K$_{3}$Sm(BO$_{3}$)$_{2}$ (#62) was studied in r2SCAN, where its average Bader charge of K equals 0.85 e, its average Bader charge of Sm equals 2.24 e, its average Bader charge of B equals 2.38 e and its average Bader charge of O equals -1.59 e.
Within r2SCAN+U+rVV10, CrHBr$_{4}$ (#15) is found to have a ΔE$_{f}$ of -0.69 eV/atom.
KGdSiS$_{4}$ (#4) was studied in r2SCAN+rVV10, where its atomic volume equals 24.4 Å³ per atom.
ordered Ba$_{0.5}$Sr$_{0.5}$Mg (#225) was studied in r2SCAN, where its lightness in the CIE L*a*b* color space equals 79, its CIELAB red-green coordinate a* equals -3, its b* coordinate in CIELAB colour space equals 0.00 and its chroma C* equals 3.